{"formula": "a-InGaZnO4 cooled at a rate of 3 × 10¹² K/s", "case": "O atom (bonded to 3 In and 1 Ga; 3.69 Å from the defect) at interstitial H (charge +1; as a hydroxyl; nearest metals Zn at 2.3 Å, Ga at 2.4 Å, In at 2.5 Å, In at 2.8 Å and Zn at 3.0 Å)", "xc": "HSE06 on r²SCAN geometries", "remark": "such values missed their lab check; a learned potential made the glass; includes a lasting rearrangement of the glass; the sign means little, as η is near 1", "¹⁷O NMR quadrupolar coupling parameter C_Q [MHz]": -2.90}
{"formula": "inverse spinel Zn2SnO4", "sg": "P4_122", "case": "point defect Al(Zn), on the 4a site with 6 O neighbours at a mean 2.13 Å", "xc": "r²SCAN", "nearest-neighbor Al-O distance (charge state +1) [angstrom]": 1.90, "off-centre displacement of the Al atom at charge +1 [angstrom]": 0.08}